DFT results

Compound & Case & Theory & Remark & Result \\
\hline
reaction Co(iPr-dad)2* → Co(CH3CH(CH3)NCHCNCH(CH3)CH3)(iPr-dad)* + H* on Si-terminated CoSi2(111) precovered with 6.1 H per nm² & 1.49 nm² cell, iPr-dad: 1,4-diisopropyl-1,4-diazabutadiene & r²SCAN+rVV10//rev-vdW-DF2 & the same calculation in rev-vdW-DF2 missed its lab check on clean surfaces' barriers & transition-state energy relative to the adsorbed reactant 1.50 eV; difference in gas-referenced transition-state energy between the covered and clean surfaces (covered − clean) 0.67 eV \\
amorphous Ga-Zn-O with Ga:Zn = 1:5 & Zn atom (bonded to 4 O at 1.93 to 2.16 Å), quenched, defect-free, sample ID 3 & LAK on r²SCAN geometries & such values missed their lab check; a learned potential made the glass & C_Q(⁶⁷Zn) 30.5 MHz \\
amorphous 1:4:1 indium-gallium-zinc oxide & Zn atom (bonded to 4 O; 3.67 Å from the defect) at an O vacancy (charge +2; the missing O was bonded to 2 In and 1 Ga; nearest metals In at 2.3 Å, Ga at 2.7 Å, In at 2.8 Å, Ga at 3.1 Å and Ga at 3.3 Å) & DFT-r2SCAN & not checked against measurements; a learned potential made the glass; without the cell's charged background, about 0.2 eV higher per unit of positive charge; with the core hole its sign may differ & initial-state zinc 1s core-electron binding energy minus its mean value in the film without defects -0.04 eV; Zn 1s BE shift (initial state only, same atom, defective minus pristine) -0.20 eV \\
Pd at the Mo/TaN coincidence phase boundary, (110) plane of Mo against the Ta-terminated (0001) plane of WC-type TaN & one solute atom per 1.05 nm², with TaN strained 1.4% and -0.7% to fit a 15:14 surface-cell match at 0.4° rotation & DFT-r2SCAN & not checked against measurements; an idealized interface, with no sites tried inside the TaN; the host has moments that may be an artifact & surface segregation energy E$_{seg}$^surf relative to substitution in bulk Mo, solute on the Mo fracture surface (negative if bound) -1.29 eV \\
α-cristobalite SiO$_{2}$(101) surface with 4.9 single silanol groups per nm² & band of the O-H stretch of weakly hydrogen-bonded OH bonded to Si (the lower in wavenumber of 2 such; one mode per cell) at the reacting site after the step O-Ru(C5H5)* + H2O + H2O → O-Ru(OH)* + CpH + H2O (earlier: RuCp2 binds at O-H and loses Cp as CpH), cell covering 1.6 square nanometres & DFT-PBEsol & not checked against measurements; the product may have lower forms & IR intensity per cell with the field normal to the surface 0.2 km/mol \\
polar orthorhombic (Pca21) ZrO2 with Y on 3.12% of the cation sites, Gd on 3.12% of the cation sites and compensating vacancies on 1.56% of the O sites & stress-free, one quasi-random Zr30YGdO63 cell, single domain, axis 1 the long one and 3 along the polarization as counted from fluorite & r²SCAN+rVV10 & not checked against measurements & d33 -2.8 pm/V; d31 -1.5 pm/V; d32 -3.5 pm/V; d15 -2.4 pm/V; d24 8.5 pm/V; d$_{33,f}$ with in-plane substrate clamping, along c -4.40 pm/V \\
gallium monophosphide (GaP) & N–Si complex (N$_{P}$–Si$_{Ga}$), charge-state-specific ground-state geometry & DFT-r2SCAN & not checked against measurements & E(0/-1) - E$_{VBM}$ 1.59 eV; linear pressure coefficient of ε(0/-1) − E$_{VBM}$ 27 meV/GPa; pressure coefficient of the (0/-1) transition level relative to the conduction band, as depth below the CBM -46 meV/GPa \\
nitrided 4H-SiC(11$\bar{2}$0)/SiO$_{2}$ stack & O atom (bonded to 2 Si at 1.64 Å with an angle of 123°; 5.8 Å from the defect's centre; 3.8 Å into the amorphous SiO2 from the other interface) at interstitial H (charge +1; 3.1 Å into the amorphous SiO2 from the interface) in a stack & r²SCAN ΔSCF on HSE06 geometries & atoms' shifts narrowly missed their lab check; one small model of the interface & XPS binding-energy shift of O 1s from the same atom's defect-free value 0.47 eV \\
TeO$_{2}$ in non-crystalline form & reaction Te-O + HF → Te-F + H-O of one molecule with one Te-O bond, attack at the Te of one TeO4 unit, 2.13 Å bond taken as typical, leaving O shared by 2 Te with a bridging angle of 132° & rev-vdW-DF2 on r²SCAN+rVV10 geometries & the same calculation in r2SCAN+rVV10 missed its lab check on reaction energies; a learned potential made the glass; other bonds change too; the molecule splits at another bond first; the attacked bond doesn't fully break & ΔE$_{rxn}$ (vs. free molecule + empty glass, negative = favourable) -0.06 eV \\
Cu$_{2}$O(111) (clean surface) & surface Cu atom (bonded to O and H, and to C of the adsorbate; 0.7 Å below the adsorbate-free surface's top heavy atom) beside reacted SiH2(NHtBu)2 (split into C8H21N2Si (on Cu and O) and OH (with O from the slab, with no bond to the surface)), adsorption density 0.81 nm⁻² & r²SCAN+rVV10 & another termination may be more stable; the surface is metastable, as it has a lower form; includes a rearrangement of the slab; other products may be lower & bond distance R(Cu–O) 1.90 Å; bond distance R(Cu–H) 1.91 Å; r(Cu_surf–C_ads) 2.30 Å \\
aluminium nitride (AlN) & Hf–Zr complex (Hf$_{Al}$–Zr$_{Al}$), charge +1, spin 1/2, about C1 symmetry, nucleus: Al with 4 N at 1.88 to 1.90 Å, 5.43 Å from the atom with the most spin, mean of 2 alike & DFT-HSE06 & the isotropic part lacks core polarization & principal ²⁷Al hyperfine coupling of smallest magnitude 12.1 MHz; intermediate-magnitude principal value of the ²⁷Al hyperfine tensor 12.4 MHz; largest-magnitude principal value of the ²⁷Al hyperfine tensor 14.4 MHz \\
amorphous 1:2:1 indium-gallium-zinc oxide & O atom (bonded to 2 In, 1 Ga and 1 Zn; to 2 In and 1 Zn without the defect; 3.88 Å from the defect) at an O vacancy holding two H (charge +2; as one H on metal and a hydroxyl; the missing O was bonded to 1 In, 1 Ga and 1 Zn; nearest metals Zn at 1.9 Å, Ga at 2.1 Å, In at 2.9 Å, Ga at 3.3 Å and Ga at 3.3 Å) & LAK on r²SCAN geometries & such values missed their lab check; a learned potential made the glass & nuclear quadrupole coupling constant C_Q of ¹⁷O -2.07 MHz \\